First-principles data

CdZnTe₂ (P3m1, No. 156) | HSE06 + SOC | undoped carriers of each sign (900 K) 2.5e+15 per cm³
Pt₃Bi₂S₂ (I2₁3, No. 199) | r2SCAN + SOC (remark: The undoped crystal's own electrons and holes change the coefficient by 10 μV/K or more up to 10²¹ per cm³ at 300 K, up to 10²¹ at 600 K and up to 10²¹ at 900 K, and the second set's often at heavier doping and lower temperature too. Those values, of which some even have their sign reversed, hang on the overlap, and on giving electrons and holes the same relaxation time. r2SCAN can close a real gap) | undoped carriers of each sign (300 K) 1.1e+21 per cm³ | undoped carriers of each sign (600 K) 1.2e+21 per cm³ | undoped carriers of each sign (900 K) 1.3e+21 per cm³
herzenbergite (tin monosulfide) | HSE06 + SOC | undoped carriers of each sign (600 K) 3.2e+16 per cm³ | undoped carriers of each sign (900 K) 5.4e+17 per cm³
CaGeSe2 (Pm) | HSE06 + SOC | undoped carriers of each sign (600 K) 6.9e+14 per cm³ | undoped carriers of each sign (900 K) 4.6e+16 per cm³
BiTeSe (C2/m, No. 12) | r2SCAN + SOC (remark: The undoped crystal's own electrons and holes change the coefficient by 10 μV/K or more up to 10¹⁹ per cm³ at 300 K, up to 10²⁰ at 600 K and up to 10²⁰ at 900 K, and the second set's often at heavier doping and lower temperature too. Those values, of which some even have their sign reversed, hang on the gap, and on giving electrons and holes the same relaxation time. r2SCAN usually makes a gap too narrow. HSE06 gives these bands a gap of 0.04 eV) | undoped carriers of each sign (300 K) 2.2e+18 per cm³ | undoped carriers of each sign (600 K) 2.1e+19 per cm³ | undoped carriers of each sign (900 K) 6.7e+19 per cm³
SrSb₂ (P2₁/m, No. 11) | r2SCAN + SOC (remark: The undoped crystal's own electrons and holes change the coefficient by 10 μV/K or more up to 10¹⁹ per cm³ at 300 K, up to 10²⁰ at 600 K and up to 10²⁰ at 900 K, and the second set's often at heavier doping and lower temperature too. Those values, of which some even have their sign reversed, hang on the gap, and on giving electrons and holes the same relaxation time. r2SCAN usually makes a gap too narrow. HSE06 gives these bands a gap of 0.07 eV) | undoped carriers of each sign (300 K) 5.4e+18 per cm³ | undoped carriers of each sign (600 K) 3.9e+19 per cm³ | undoped carriers of each sign (900 K) 1.1e+20 per cm³
Sr₂PdTiO₆ (I4/m, No. 87) | r2SCAN + SOC (remark: The undoped crystal's own electrons and holes change the coefficient by 10 μV/K or more up to 10¹⁸ per cm³ at 600 K and up to 10¹⁹ at 900 K, and the second set's often at heavier doping and lower temperature too. Those values, of which some even have their sign reversed, hang on the gap, and on giving electrons and holes the same relaxation time. r2SCAN usually makes a gap too narrow. HSE06 gives these bands a gap of 2.27 eV) | undoped carriers of each sign (600 K) 2.6e+16 per cm³ | undoped carriers of each sign (900 K) 1.3e+18 per cm³
BaPtGe (P2₁3, No. 198) | HSE06 + SOC | undoped carriers of each sign (300 K) 9.6e+20 per cm³ | undoped carriers of each sign (600 K) 9.8e+20 per cm³ | undoped carriers of each sign (900 K) 1e+21 per cm³
BaCdPF (P4/nmm, No. 129) | HSE06 + SOC | undoped carriers of each sign (900 K) 7.5e+14 per cm³
Ag₂S₃ (Fdd2, No. 43) | r2SCAN + SOC (remark: The undoped crystal's own electrons and holes change the coefficient by 10 μV/K or more up to 10¹⁸ per cm³ at 900 K, and the second set's often at heavier doping and lower temperature too. Those values hang on the gap, and on giving electrons and holes the same relaxation time. r2SCAN usually makes a gap too narrow. HSE06 gives these bands a gap of 1.71 eV) | undoped carriers of each sign (600 K) 4.5e+15 per cm³ | undoped carriers of each sign (900 K) 2.5e+17 per cm³
iridium(III) bromide (C2/m, No. 12) | r2SCAN + SOC | undoped carriers of each sign (900 K) 2.8e+16 per cm³
YAgCr₂O₈ (I4̄, No. 82) | r2SCAN + SOC (remark: The undoped crystal's own electrons and holes change the coefficient by 10 μV/K or more up to 10¹⁸ per cm³ at 900 K, and the second set's often at heavier doping and lower temperature too. Those values hang on the gap, and on giving electrons and holes the same relaxation time. r2SCAN usually makes a gap too narrow. HSE06 gives these bands a gap of 2.37 eV; The holes are so heavy that they may hop rather than move in bands, which the calculation assumes) | undoped carriers of each sign (900 K) 2.4e+17 per cm³
GeSeS (Pmm2, No. 25) | HSE06 + SOC | undoped carriers of each sign (600 K) 8.1e+15 per cm³ | undoped carriers of each sign (900 K) 3.1e+17 per cm³
AgCuZnSiTe4 (I-4) | HSE06 + SOC | undoped carriers of each sign (600 K) 9.2e+15 per cm³ | undoped carriers of each sign (900 K) 2.8e+17 per cm³
SrLaI₄ (C2/c, No. 15) | r2SCAN + SOC (remark: The undoped crystal's own electrons and holes change the coefficient by 10 μV/K or more up to 10²⁰ per cm³ at 300 K, up to 10²⁰ at 600 K and up to 10²⁰ at 900 K, and the second set's often at heavier doping and lower temperature too. Those values hang on the overlap, and on giving electrons and holes the same relaxation time. r2SCAN can close a real gap) | undoped carriers of each sign (300 K) 6.2e+19 per cm³ | undoped carriers of each sign (600 K) 1e+20 per cm³ | undoped carriers of each sign (900 K) 1.6e+20 per cm³
Pr₂Ti₂O₅S₂ (I4/mmm, No. 139) | r2SCAN + SOC (remark: The undoped crystal's own electrons and holes change the coefficient by 10 μV/K or more up to 10¹⁸ per cm³ at 900 K, and the second set's often at heavier doping and lower temperature too. Those values hang on the gap, and on giving electrons and holes the same relaxation time. r2SCAN usually makes a gap too narrow. In the DFT code and without spin-orbit coupling, HSE06 gives these bands a gap of 2.05 eV) | undoped carriers of each sign (600 K) 2e+15 per cm³ | undoped carriers of each sign (900 K) 1.5e+17 per cm³
CuInZrSe₂S (Cmcm, No. 63) | HSE06 + SOC | undoped carriers of each sign (600 K) 2.4e+16 per cm³ | undoped carriers of each sign (900 K) 7.3e+17 per cm³
BaPdO₃ (P6₃mc, No. 186) | r2SCAN + SOC | undoped carriers of each sign (900 K) 1.2e+16 per cm³
BaYAuTe2Se (Cmcm) | HSE06 + SOC | undoped carriers of each sign (600 K) 3e+14 per cm³ | undoped carriers of each sign (900 K) 2.8e+16 per cm³
SrTe₂ (I4/mcm, No. 140) | r2SCAN + SOC (remark: The undoped crystal's own electrons and holes change the coefficient by 10 μV/K or more up to 10¹⁸ per cm³ at 600 K and up to 10¹⁹ at 900 K, and the second set's often at heavier doping and lower temperature too. Those values, of which some even have their sign reversed, hang on the gap, and on giving electrons and holes the same relaxation time. r2SCAN usually makes a gap too narrow. HSE06 gives these bands a gap of 0.84 eV) | undoped carriers of each sign (300 K) 1.8e+15 per cm³ | undoped carriers of each sign (600 K) 7.1e+17 per cm³ | undoped carriers of each sign (900 K) 7e+18 per cm³
Ag₂CdSiSe₃S (Cm, No. 8) | HSE06 + SOC | undoped carriers of each sign (900 K) 3.1e+15 per cm³
orthorhombic tantalum nickel selenide | HSE06 + SOC | undoped carriers of each sign (300 K) 1.2e+20 per cm³ | undoped carriers of each sign (600 K) 2.1e+20 per cm³ | undoped carriers of each sign (900 K) 2.9e+20 per cm³
Zn₂TeSe (R3m, No. 160) | HSE06 + SOC | undoped carriers of each sign (600 K) 5e+13 per cm³ | undoped carriers of each sign (900 K) 6.1e+15 per cm³
BaPd₂Se₄ (P2₁/m, No. 11) | HSE06 + SOC | undoped carriers of each sign (600 K) 2e+15 per cm³ | undoped carriers of each sign (900 K) 1.4e+17 per cm³